{"formula": "Al1 Co1 Hf1 Rh1", "sg": "F-43m, No. 216", "xc": "r2SCAN", "CIE L*": 73, "a* coordinate in CIELAB color space": -2, "CIELAB b*": 0.00, "C*": 2}
{"formula": "SrMgPt2Zn", "sg": "I-4m2", "xc": "r2SCAN", "worst-axis ρ0λ [×10⁻¹⁶ Ω m²]": 19.5}